Simulation summary

HSE06-D3(BJ) on r2SCAN+rVV10 geometries gives a single Br atom on free-standing monolayer 1H-MoS2 with two S vacancies, one per face, as close together as possible (remark: r2SCAN+rVV10 missed the one such barrier measured; bonds of the sheet break open; new bonds form within the sheet; partly strain, at r2SCAN+rVV10's lattice constant) a transition-state energy for permeation relative to the free atom of -0.21 eV, an E_TS for penetration relative to ½ Br2 of 0.94 eV and a transition-state energy for passing through, relative to an adatom on the pristine sheet of 0.53 eV.

PBEsol on HSE06 geometries gives Sn on Hf's site next to interstitial O in monoclinic HfO2 (P21/c) (charge -1, spin 1/2, about C1 symmetry, nucleus: Hf with 8 O at 2.06 to 2.32 Å, 2.1 Å from the atom with the most spin) (remark: this charge is never the stable one) a site spin magnetisation (Voronoi-cell integration) of -0.011 electrons.

HSE predicts that Sc on Y's site in cubic Y2O3 (Ia-3) (charge +1, spin 1/2, on the Y site with 6 O at a mean 2.28 Å, about C1 symmetry, nucleus: O with 1 Sc at 2.29 Å and 3 Y at 2.34 to 2.64 Å, with the most spin) has an isotropic hyperfine parameter a for ¹⁷O of -39.2 MHz, a uniaxial hyperfine constant b of the oxygen-17 nucleus (A∥ = a + 2b) of -115 MHz, a quadrupolar coupling constant χ of oxygen-17 of -14.7 MHz, a nuclear quadrupole coupling asymmetry η of 0.08, a site spin magnetisation (Voronoi-cell integration) of 0.792 electrons and a net s-electron spin within the atom's projector augmented-wave sphere of 0.011 electrons.

GGA-PBEsol gives the band of the O-H stretch of OH bonded to Ga (one mode per cell) at the reacting site before the step O-H* + O-Si(SiCl3)Cl2* → (O)2Si(SiCl3)Cl* + HCl (earlier: Si2Cl6 binds at O-H and loses Cl as HCl; SiCl3 = trichlorosilyl) on amorphous InGaZnO4 with 6.9 OH per nm² (1.2 nm² cell) (remark: one small patch, and a learned potential made the glass) an average interatomic distance in the bonds that stretch of 0.973 Å.

LAK on r2SCAN geometries gives a Ga atom (bonded to 4 O; 3.34 Å from the defect) at an O vacancy holding one H (charge -1; as H on metal; the missing O was bonded to 2 Ga and 2 Zn; nearest metals Ga at 1.6 Å, Ga at 2.1 Å, Zn at 2.4 Å, Zn at 3.3 Å and Zn at 3.4 Å) in amorphous Ga-Zn oxide (Ga:Zn = 2:1) (remark: such values missed their lab check; a learned potential made the glass; metals trap two of the electrons; includes a lasting rearrangement of the glass) a quadrupole interaction constant C_Q of the ⁷¹Ga nucleus of 12.6 MHz.

r²SCAN predicts that a Ga atom (bonded to 5 O at 1.82 to 2.09 Å) in amorphous In-Ga-Zn-O (In:Ga:Zn = 1:4:1) (quenched structure 4, no defects) (remark: such values missed their lab check; a learned potential made the glass) has a quadrupole interaction constant C_Q of the ⁷¹Ga nucleus of 19.5 MHz and an asymmetry parameter of the nuclear quadrupole interaction of 0.40.

r²SCAN gives diffusion of the pair of substitutional Sn and a vacancy on Al sites along the Σ5 (310)[001] symmetric tilt grain boundary in θ-CuAl2 (remark: not checked against measurements) a diffusion barrier along [001] of 1.29 eV, a diffusion barrier along [1-30] of 1.93 eV, a minimum migration barrier over directions, relative to the bulk value of 0.49 eV and a migration barrier in the easiest direction minus the bulk's, plus the segregation energy of -0.59 eV.

rev-vdW-DF2 predicts that atomic H on the Mo(111) surface (1.9 H atoms/nm², most stable site) has a vibrational wavenumber of H in the frozen host (lowest of its three modes) of 281 cm-1, a wavenumber ν̃ of the second highest of three localised hydrogen vibrations in a static lattice of 966 cm-1 and a H vib. freq. (fixed host, max. of 3 modes) of 1314 cm-1.

RPBE//rev-vdW-DF2 gives the reaction Ru(dmpd)2* + H* → Ru(dmpd)* + Hdmpd* on Ru(0001) precovered with 5.0 H per nm² (1.59 nm² cell, Hdmpd: 2,4-dimethyl-1,3-pentadiene, dmpd: 2,4-dimethylpentadienyl) (remark: the search may have missed a lower arrangement of the layer; only an estimate, as no saddle converged) an activation barrier with respect to the separately adsorbed reactants of 0.87 eV.

r2SCAN on HSE06 geometries predicts that substitutional Zn on the B site in c-BN (charge +1, spin 1, about C3v symmetry, nucleus: N with 4 B at 1.56 to 1.57 Å, 2.39 Å from the atom with the most spin, mean of 6 alike) (remark: in a test radical the isotropic part was over 25% off the all-electron value) has an isotropic hyperfine parameter A_iso of ¹⁴N of 2.41 MHz and a dipolar hyperfine coupling T of ¹⁴N (A∥ = A_iso + 2T) of 1.45 MHz.

HISS predicts that N on O's site next to interstitial H in bixbyite In2O3 (Ia-3) (net spin 1 μB at charge +1 and 0 μB at charge 0, in a metastable form at charge 0) (remark: one charge is never the lowest (negative U); the host also self-traps holes; such values missed their lab check) has a classical (Franck-Condon) emission energy for radiative hole capture at charge 0 of 0.98 eV and a vertical photoionisation energy for hole release from charge state +1 of 3.48 eV.

r²SCAN gives Te on Si's site next to Te on Si's site in diamond cubic Si (Fd-3m) (in its lowest form at each charge) an ε(+/2+) − E_v of 0.47 eV, a linear pressure coefficient of ε(+2/+1) − E_VBM of -11 meV/GPa and a d(E_C − E_T)/dp, +2/+1 level of -7 meV/GPa.

rev-vdW-DF2 gives an ordered monolayer of the carboxylic acid C7H6O2 (R-COOH → RCOO* + ½ H2, R = phenyl) on adsorbate-free Ti(0001) surface (grafting density 3.85 molecules/nm², 2 per simulation cell) (remark: not checked against measurements; r2SCAN+rVV10's magnetism here may be an artefact) a work function of the bare surface of 4.58 eV.

r²SCAN gives an O atom (bonded to 1 In, 1 Ga and 1 Zn; 3.24 Å from the defect) at interstitial H (charge -1; as a hydroxyl; nearest metals Ga at 2.3 Å, Zn at 2.5 Å, Zn at 2.8 Å, Ga at 2.9 Å and In at 2.9 Å) in amorphous In-Ga-Zn oxide (In:Ga:Zn = 2:3:1) (remark: not checked against measurements; a learned potential made the glass; it may ionize in a larger cell; metals trap two of the electrons, and in HSE06 such forms are almost never as stable as charge +1; without the cell's charged background, about 0.2 eV higher per unit of positive charge; with the core hole its sign may differ) an initial-state oxygen 1s core-electron binding energy minus its mean value in the film without defects of -0.74 eV and an initial-state ΔBE(O 1s) vs. the same atom without the defect of -0.01 eV.

HISS predicts that interstitial oxygen near the interface between amorphous HfO2 and the underlying amorphous InGaZn4O7 (in a-InGaZn4O7, 5.1 Å from interface 2, bonded to 2 Ga + 2 Zn for q = 0 and 2 Ga + 2 Zn for q = -2) (remark: one site in one model; shallow levels aren't counted; the defect moves or rebonds away from this site) has a lowest-formation-energy charge state with the Fermi level at the valence band edge of amorphous InGaZn4O7 of 0.00 e and a q at E_F = E_CBM of amorphous InGaZn4O7 of -2 e.

r2SCAN+rVV10 gives the etch step (*N)2(*NH)SiCl + HCl(g) → (*N)(*NH)SiCl2 + *NH (HCl breaking the Si-N back bond (to *N)) on β-phase Si3N4 (0001) surface functionalized with NH2 at 6.0 groups/nm² and NH at 6.0 groups/nm² (computational cell spanning 1.50 nm² in the surface plane) (remark: this method missed its lab check on barriers; a higher saddle may lie on the way; the saddle covers only part of the step) a ΔE_TS vs. isolated reactants of 1.98 eV and an E_a,rev (from an intermediate) of 0.14 eV.

TASK on r2SCAN geometries predicts that InSb (F-43m) with Ga on 3.12% of the In sites (4.5×10²⁰ cm⁻³) (periodic array of neutral dopants, at the undoped r2SCAN+rVV10 lattice, no spin-orbit coupling) (remark: not checked against measurements) has a no. of free carriers per dopant (host conduction or valence band) of 0.00.

HSE predicts that Li on Ga's site next to Sc on Ga's site in wurtzite GaN (P63mc) (charge -1, spin 1/2, about C1 symmetry, nucleus: Ga with 4 N at 1.92 to 1.95 Å, 1.95 Å from the atom with the most spin) has a ⁶⁹Ga quadrupole coupling constant of 14.2 MHz, a nuclear quadrupole coupling asymmetry η of 0.66, a site spin magnetisation (Voronoi-cell integration) of -0.004 electrons, a net s-electron spin within the atom's projector augmented-wave sphere of -0.005 electrons, a site-projected net spin of p character (PAW sphere) of -0.010 electrons and a d contribution to the site's PAW-sphere spin magnetisation of 0.010 electrons.

LAK + defect scattering theory predicts that a C–vacancy defect pair (C_i–V_Si) in TiSi2 (#63) (vacancy on the 4c Si site whose nearest neighbor is Si at 2.51 Å, in a hole beside the vacant site) (remark: not checked against measurements) has an isotropic average of the dilute-limit defect resistivity per at.% of 65.9 μΩ cm per at.%.

RPBE//rev-vdW-DF2 gives the elementary step SiH2Cl2* → SiH2Cl* + Cl* on the Ni/Si-terminated NiSi(111) surface precovered by 0.6 iPr-dad nm⁻² (1.54 nm² cell, iPr-dad: 1,4-diisopropyl-1,4-diazabutadiene) (remark: the path may rise further; only an estimate, as no saddle converged) a reverse activation energy relative to the separately adsorbed products of 1.59 eV and an E_TS relative to the gas-phase reactant of 0.52 eV.

HISS predicts that interstitial Cl in amorphous In-Ga-Zn oxide (In:Ga:Zn = 5:1:6) (remark: a learned potential made the glass; not checked against measurements; a lower hop is often missed; one hop doesn't show how mobile it is) has a σ over sites of the minimum single-hop migration barrier, Cl at q = -1 of 0.52 eV.

transition-state theory on PBEsol with r2SCAN+rVV10's prefactor gives an Au adatom on Rh(100) (remark: the same calculation in r2SCAN+rVV10 missed its lab check on barriers) a k_hop per path along the easiest direction (T = 25 °C) of 22 s⁻¹, a k_hop per path along the easiest direction (T = 100 °C) of 3500 s⁻¹, a k_hop per path along the easiest direction (T = 250 °C) of 1.1e+06 s⁻¹ and a k_hop per path along the easiest direction (T = 400 °C) of 2.7e+07 s⁻¹.

r²SCAN gives an O atom (of a hydroxyl; neighbours Zn at 2.07 Å (which has 5 O), Zn at 2.07 Å (5 O), Zn at 2.11 Å (4 O); H at 0.969 Å; 0.97 Å from the defect) at interstitial H (charge -1; as a hydroxyl; nearest metals Zn at 2.4 Å, Zn at 2.5 Å, Zn at 2.6 Å, Zn at 2.6 Å and Zn at 2.8 Å) in amorphous Ga-Zn-O with Ga:Zn = 1:5 (remark: such values missed their lab check; a learned potential made the glass; it may ionize in a larger cell; metals trap two of the electrons, and in HSE06 such forms are almost never as stable as charge +1; includes a lasting rearrangement of the glass) an electric quadrupole coupling constant C_Q of the O-17 nucleus of -6.07 MHz and an asymmetry parameter of the nuclear quadrupole interaction of 0.37.

LAK on r2SCAN geometries gives an In atom (bonded to 6 O; 2.58 Å from the defect) at interstitial H (charge -1; as a hydroxyl; nearest metals Ga at 2.4 Å, In at 2.5 Å, In at 2.6 Å, In at 2.6 Å and In at 2.9 Å) in amorphous In-Ga-O with In:Ga = 2:1 (remark: such values missed their lab check, which had only other elements; a learned potential made the glass; it may ionize in a larger cell; metals trap two of the electrons, and in HSE06 such forms are almost never as stable as charge +1) a ¹¹⁵In quadrupolar coupling constant C_Q of 128 MHz.

rev-vdW-DF2 predicts that CH3CH(CH3)NCHCHNC(CH3)CH3 adsorbed on the Ni (111) facet has a d(N_ads–Ni_surf), shortest of 1.90 Å, a d(C_ads–Ni_surf), shortest of 2.01 Å, a largest C-C bond length inside the adsorbate of 1.53 Å and a maximum C–N bond distance in the adsorbate of 1.49 Å.

optB86b-vdW on r2SCAN geometries predicts that interstitial Li (Li_i) diffusion in Hf (#194) (remark: not checked against measurements) has a solution energy at the highest saddle point, relative to bulk Li of 3.07 eV.

r2SCAN+rVV10 + harmonic transition-state theory on rescaled r2SCAN geometries and vibrations predicts that interstitial S (S_i) diffusion in Al (#225) (remark: not checked against measurements; the barrier differs much at the rougher settings that chose the path; most of the impurity would be trapped at vacancies, so a measured diffusivity would be lower) has a log10 of the diffusion coefficient in m²/s at 100 °C of -12.1, a log10 of the diffusion coefficient in m²/s at 400 °C of -9.6, a log10 of the diffusion coefficient in m²/s at 800 °C of -8.4, a diffusion E_a (local Arrhenius slope, 400 °C) of 0.43 eV and a log₁₀ of the diffusivity prefactor in m²/s at 400 °C of -6.3.

r²SCAN gives a freestanding 1.86-nm-thick (110)-oriented thin film of CoSi (#198) ([001] transport at 300 K, slab of 36 atomic layers with two silicon-terminated surfaces, each cleaved 0.58 Å above the subsurface Co/Si layer) (remark: not checked against measurements; magnetic here, unlike the bulk, perhaps spuriously; functionals differ widely on its moments) a conductance per unit width in the ballistic limit (Fermi energy shifted by -0.2 eV) of 5.02 G₀/nm, a conductance per unit width in the ballistic limit (Fermi energy shifted by -0.1 eV) of 3.56 G₀/nm, a conductance per unit width in the ballistic limit (Fermi energy shifted by +0.1 eV) of 3.23 G₀/nm and a conductance per unit width in the ballistic limit (Fermi energy shifted by +0.2 eV) of 4.57 G₀/nm.

CCSD(T)//ωB97X-D3(BJ) gives the gas-phase dissociative electron attachment e⁻ + PPhCl2 → PPhCl⁻ + Cl (remark: not checked against measurements) a thermochemical onset at 0 K of 1.55 eV.

ωB97M-V/SMD//B3LYP-D4 predicts that the Si–N bond-breaking reaction of the SiCN model cluster Si(CH3)2(NH2)-NHSiH3 with HF and H3PO4 in water (3 extra explicit H2O, [preassociated etchant] = 1 M, associative mechanism) (remark: this method missed its lab check; the vibrations don't confirm a saddle) has a G(TS3, Si-N breaking) − ΣG(isolated reactants) at 25 °C of -29.8 kJ mol⁻¹.

r2SCAN+rVV10 predicts that the reaction O-H* + O-Ti(OH)3* → (O)2Ti(OH)2* + H2O (condensation; following O-H* + TiCl4 → O-TiCl3* + HCl and then O-TiCl3* + H2O → O-TiCl2(OH)* + HCl and then O-TiCl2(OH)* + H2O → O-TiCl(OH)2* + HCl and then O-TiCl(OH)2* + H2O → O-Ti(OH)3* + HCl; the grafted Ti is bonded to one O and two OH of the surface) on hydroxylated α-phase Al2O3(0001) at 15.3 bridging OH per nm² (calculated in a cell of 1.37 square nanometers) has a highest occupied level of the slab relative to the vacuum level after the reaction and removal of any gaseous product of -6.12 eV, an E_LUMO − E_vac of the slab after reaction, with any gaseous byproduct removed of -1.75 eV and an outward dipole of the supercell after the reaction and removal of any gaseous by-product, minus that of the pre-reaction surface of -0.11 e Å.

HSE06 on r2SCAN geometries predicts that an O atom (bonded to 1 In, 1 Ga and 1 Zn at 1.88 to 2.07 Å) in amorphous In-Ga-Zn-O (In:Ga:Zn = 1:2:1) (quenched structure 7, no defects) (remark: such values missed their lab check; a learned potential made the glass) has an electric quadrupole coupling constant C_Q of the O-17 nucleus of 5.97 MHz.